Within r²SCAN+rVV10, Mg3La2O6 (R3m) is found to have a CBM effective mass of 0.60 m₀. Within MACE-MPA-0 (machine-learned potential), NbVZr2Ti4As4 (Amm2) is found to have a volume per atom of 17 A^3/atom.